Task: estimate the RPBE//rev-vdW-DF2 result for ScHCp2 adsorbed on Al/Sc-terminated Al3Sc(111) (remark: the same calculation in rev-vdW-DF2 missed its lab check).
Answer: formation energy E_f with respect to solid scandium and gaseous CH4 and H2 10.55 eV

Task: estimate the RPBE//rev-vdW-DF2 result for Mo(321) with adsorbed CCHCHCHO (remark: the same calculation in rev-vdW-DF2 missed its lab check).
Answer: formation energy referenced to gas-phase CH4, H2O and H2 4.34 eV

Q: What does DFT-HSE06 give for oxygen interstitial close to the amorphous HfO2/amorphous InGaZn4O7 interface (a-HfO2, 1.2 Å from interface 1, 2 O (q = +2) or 2 Hf + 1 Zn (q = -2) neighbors, EF at a-InGaZn4O7 VBM, chemical potential from the O2 molecule) (remark: one site in one model; not checked against measurements)?
A: The formation energy of the defect with charge q = +1 is 0.08 eV.

Task: estimate the r2SCAN+rVV10//rev-vdW-DF2 result for Ta(CH3) on Si-terminated TaSi2(10-12) (remark: the same calculation in rev-vdW-DF2 missed its lab check).
Answer: formation energy E_f with respect to solid tantalum and gaseous CH4 and H2 0.34 eV

Q: What does r2SCAN+rVV10//rev-vdW-DF2 give for HCO on Al-terminated Al3Ta(110) (remark: the same calculation in rev-vdW-DF2 missed its lab check)?
A: The formation energy referenced to gas-phase CH4, H2O and H2 is 1.75 eV.

Task: estimate the r2SCAN+rVV10//rev-vdW-DF2 result for Ru(10-15) with adsorbed CCHCHC (remark: the same calculation in rev-vdW-DF2 missed its lab check).
Answer: formation energy ΔEf with respect to gaseous CH4 and H2 3.52 eV

Q: What does HISS give for N on O's site in amorphous InGaZnO4 (at an O site originally bonded to Ga at 1.82 Å, In at 2.10 Å, In at 2.11 Å, Fermi level at the conduction band minimum, against ½N2 and ½O2) (remark: a learned potential made the glass; not checked against measurements, and a related check on crystals missed; one site in one model)?
A: The formation energy at charge +1 is 6.51 eV and the formation energy at charge -1 is 4.04 eV.

Task: estimate the rev-vdW-DF2 result for Zn(dmap) adsorbed on Cu(111) (dmap: 1-dimethylamino-2-propoxide) (remark: this method missed its lab check).
Answer: formation energy referenced to solid Zn and gas-phase CH4, H2O, NH3 and H2 3.33 eV

Q: What does DFT-HSE06 give for Cl on O's site in amorphous In-Ga-Zn oxide (In:Ga:Zn = 2:2:1) (at an O site originally bonded to Ga at 1.83 Å, Ga at 1.87 Å, In at 2.19 Å, Fermi level at the conduction band minimum, against ½Cl2 and ½O2) (remark: a learned potential made the glass; not checked against measurements; one site in one model)?
A: The formation energy at charge +1 is 3.05 eV and the formation energy at charge -1 is 3.59 eV.

Q: What does r2SCAN+rVV10//rev-vdW-DF2 give for C2H5 on the Mo/Si-terminated (110) surface of tetragonal MoSi2 (remark: the same calculation in rev-vdW-DF2 missed its lab check)?
A: The formation energy ΔEf with respect to gaseous CH4 and H2 is 1.16 eV.

Task: estimate the RPBE//rev-vdW-DF2 result for cyclo-C(CCH)CHCHCHCH adsorbed on the Al/Co-terminated CoAl(110) surface (remark: the same calculation in rev-vdW-DF2 missed its lab check).
Answer: formation energy ΔEf with respect to gaseous CH4 and H2 9.38 eV

Q: What does RPBE//rev-vdW-DF2 give for TiCl2 on (131)-oriented C54 TiSi2 with a mixed Si/Ti terminating layer (crystal axes chosen so that a < b < c) (remark: the same calculation in rev-vdW-DF2 missed its lab check)?
A: The formation energy E_f with respect to solid titanium and gaseous HCl and H2 is -4.47 eV.